First-principles data

compound & symmetry & theory & remark & bulk modulus B [GPa] \\
\hline
HfGaAl$_{2}$ & P4/mmm, No. 123 & DFT-PBEsol & - & 108 \\
Ca2AuCuP2 & P-6m2 & SevenNet-0 (machine-learned potential) & - & 76 \\
Al$_{2}$AsSb & P4/nmm, No. 129 & PET-OMat-S (machine-learned potential) & doubtful: the cell is unstable against strain in DFT & 36 \\
BaSrFe$_{2}$Rh$_{2}$P$_{4}$ & C222, No. 21 & DFT-HSE06 & - & 99 \\
SrMgPdZn & R3m, No. 160 & MACE-MPA-0 (machine-learned potential) & - & 32 \\
BaSrF$_{2}$ & R$\bar{3}$m, No. 166 & DFT (LDA) & - & 51 \\
Zr$_{3}$PtRh$_{2}$Zn$_{3}$ & P$\bar{6}$2m, No. 189 & DFT-PBEsol & - & 160 \\
Ag2ScSn & P4/mmm & DFT-PBEsol & - & 94 \\